First-principles data

## gas-phase reaction Sn(OiPr)4 → Sn(OiPr)3 + OiPr
a collision-limit estimate on ωB97M-V//PBE0-D3(BJ) results
remark: not checked against measurements
log10 k_∞ (s⁻¹), upper bound, 200 °C: -15.0
log10 k_∞ (s⁻¹), upper bound, 300 °C: -8.7
log10 k_∞ (s⁻¹), upper bound, 400 °C: -4.3